Computed values

| crystal | space group | system | method | remark | result | experiment |
|---|---|---|---|---|---|---|
| VGa2Cl8 | C2/c | - | r²SCAN+U+rVV10 | - | net magnetic moment μ 0.0 μB per atom | - |
| Cu2Mn2Ca3Sb4 | P-3m1 | Sb-121 Mossbauer data | DFT-r2SCAN | - | average isomer shift relative to InSb 1.87 mm/s | - |
| Re3NiLa5O16 | P-1 | - | r²SCAN+U shifted to the HSE06 gap | - | principal refractive index at 589 nm (52° from b) 2.00; refractive index (589 nm, 40° from c) 2.88; principal refractive index at 589 nm (38° from b) 2.92 | - |
| AgZnSe2O8 | C2/m | - | DFT-r2SCAN | - | atomic volume 13 Å³/atom | - |
| Ga2Mg3Y2 | C2/m | - | DFT-r2SCAN | - | number of electrons in occupied 4d states per Y atom 2.2; occupied Y 4d band center relative to the Fermi level -1.48 eV; number of electrons in occupied 4s states per Ga atom 1.3; occupied Ga 4s band center relative to the Fermi level -6.32 eV; number of electrons in occupied 4p states per Ga atom 2.9; occupied Ga 4p band center relative to the Fermi level -2.04 eV | - |
| SnZnRuNi | F-43m | - | DFT-r2SCAN | - | DOS(EF) (with SOC) 0.46 per eV per atom | - |
| Ti4CeLaNa2O12 | C2 | - | r²SCAN+U shifted to the HSE06 gap | - | RI at 589 nm (almost normal to the bc plane) 2.35; refractive index (589 nm, 4° from c) 2.36; refractive index nb at 589 nm 2.36 | - |
| chiolite-type Fe3Na5F14 | P4/mnc | - | r²SCAN+U | - | net magnetization 0.21 T | Fe3Na5F14 (γ, P42212): saturation moment per atom 0.226 μB (powder, extrapolated to 0 K) |
| CrFeO4F | C2/c | - | r²SCAN+U | - | energy above the ground-state hull 0.0 meV atom⁻¹; density 3.43 g cm⁻³ | - |
| Sr3CaPu2N6 | C2/m | - | DFT-r2SCAN | - | conduction-band density-of-states effective mass 5.0 mₑ; conduction-band effective DOS at room temperature 2.8e+20 per cm³; energy separation to the next conduction band of the same spin 0.01 eV; energy offset to the CBM of the other spin channel 0.44 eV; hole mass 1.1 mₑ; DOS effective mass m*_DOS (holes) 0.71 mₑ | - |
| Ti3Ta | Imm2 | - | DFT-r2SCAN | - | plasma energy 3.72 eV; Fermi velocity vF (rms) 3.00 ×10⁵ m/s; resistivity–mean free path product (ρλ) 11.5 ×10⁻¹⁶ Ω m²; lowest plasma frequency ωp 3.06 eV; maximum Drude plasma frequency 4.20 eV; resistivity × MFP along the best axis 8.82 ×10⁻¹⁶ Ω m² | - |
| Ba2Sr3Al6 | P-6m2 | - | DFT-r2SCAN | metallic, and in good metals electrons carry most of the heat | bulk/shear modulus ratio 1.80; longitudinal elastic wave velocity (vl) 4.09 km/s; vt 2.31 km/s; average speed of sound 2.57 km/s; Debye temperature θD 245 K; theoretical minimum κL 0.50 W/mK | - |
| Au3Ag4Pt | C2/m | - | DFT-r2SCAN | - | atomic volume 17 Å³/atom | - |
| PtRh6Mn | P4/mmm | - | DFT-r2SCAN | metallic, and in good metals electrons carry most of the heat | bulk/shear modulus ratio 1.91; longitudinal elastic wave velocity (vl) 5.71 km/s; vt 3.17 km/s; average speed of sound 3.54 km/s; Debye temperature θD 437 K; theoretical minimum κL 1.2 W/mK | - |
| CrPO4 | Pnma | - | r²SCAN+U | - | me* 9.20 mₑ | - |
| NaClO4·2H2O | P-1 | - | DFT-HSE06 | - | calculated bandgap 7.6 eV | - |
| K3Mn2Br5Cl2 | I4/mmm | - | DFT-HSE06 | - | largest magnitude of the magnetisation integrated over one Mn-centred atomic sphere 4.40 μ_B | - |
| Sn8NiSr2 | P4/mmm | - | DFT-r2SCAN | - | magnitude of e²qQ/h at the Ni site 2.12 MHz; position of the highest-frequency peak in the nickel NQR spectrum 1.06 MHz | - |
| CuLaBaSe3 | Cmcm | - | r²SCAN+rVV10 | - | bandgap pressure coefficient αP -20.3 meV/GPa; calculated bandgap volume deformation potential αV 0.94 eV; calculated hydrostatic deformation potential of the lowest direct gap (dE/d ln V) -0.16 eV; bulk modulus 46.5 GPa | - |
| RhFe3As4 | Pm | - | DFT-r2SCAN | - | atomic volume 15 Å³/atom | - |
| SrGaO4B | Pbam | - | DFT-r2SCAN | elastically unstable | density 3.74 g cm⁻³ | - |
| IrCs3H6 | Fm-3m | - | DFT-r2SCAN | - | modulus of elasticity in shear 12.8 GPa; elastic modulus 32.6 GPa; Poisson's ratio ν 0.27; density 5.27 g cm⁻³; bulk modulus 23.6 GPa; universal anisotropic index 0.11 | - |
| NiMgY | C2/m | - | DFT-r2SCAN | - | number of electrons in occupied 4d states per Y atom 2.4; occupied Y 4d band center relative to the Fermi level -1.88 eV; number of electrons in occupied 3d states per Ni atom 9.0; occupied Ni 3d band center relative to the Fermi level -1.82 eV | - |
| Rh5Y3B2 | P4/mbm | - | DFT-r2SCAN | - | mean Bader atomic volume of yttrium 13.9 Å3; mean Bader atomic volume of rhodium 19.5 Å3; mean Bader atomic volume of boron 8.3 Å3 | - |
| IrSnSe3 | P2_1/m | - | r²SCAN+rVV10 | - | DOS(EF) (with SOC) 0.35 per eV per atom | - |
| La2GeBi | Cmcm | - | r²SCAN+rVV10 | - | plasma energy 2.23 eV; Fermi velocity vF (rms) 3.38 ×10⁵ m/s; resistivity–mean free path product (ρλ) 35.5 ×10⁻¹⁶ Ω m²; lowest plasma frequency ωp 1.69 eV; maximum Drude plasma frequency 2.88 eV; resistivity × MFP along the best axis 20.3 ×10⁻¹⁶ Ω m² | - |
| BiAg2KCl6 | R3 | - | r²SCAN+rVV10 | - | conduction-band effective mass parallel to the ab plane 0.99 mₑ; effective electron mass in the c direction 23 mₑ | - |
| SnCu5 | C2/m | Sn-119 Mossbauer data | DFT-r2SCAN | - | isomer shift at Sn nuclei (CaSnO3 or SnO2 standard) 1.54 mm/s; Sn quadrupole splitting 0.28 mm/s; principal component of the electric field gradient at the tin site -3.10 ×10²¹ V/m²; tin electric field gradient (EFG) asymmetry parameter 0.69 | - |
| CaHAsO4 | P2/c | - | DFT-r2SCAN | - | effective mass of holes in a direction inclined at 12° to [101] 1.2 mₑ; effective mass of holes in a direction inclined at 5° to [10−1] 7.0 mₑ | - |
| Mg3RhSn3 | P63/mmc | - | DFT-r2SCAN | - | DOS(EF) (with SOC) 0.27 per eV per atom | - |
| InAu4Sb | P2/c | - | DFT-r2SCAN | - | atomic volume 21 Å³/atom | - |
| K2Sc2Sb2S | I4/mmm | - | r²SCAN+rVV10 | - | E_form -1.2 eV/atom | - |